Computed values

According to r2SCAN-L, HfRhPtAl (I-4m2) has an electronic density of states near the Fermi level (within about 0.4 eV) of 0.347 states/eV per atom.

At the HISS level, ordered In0.4Ga0.6As0.4Sb0.6 (Imm2) shows a calculated VBM–CBM gap of 0.6 eV.